Calculated properties

HSE06 on r²SCAN geometries predicts that an In atom (bonded to 5 O at 2.07 to 2.31 Å) in amorphous InGaZnO4 (cooled at 270 K/ps) (defect-free, quenched sample 8) (remark: such values missed their lab check, which had only other elements; a learned potential made the glass) has a quadrupole coupling C_Q of ¹¹⁵In of 200 MHz.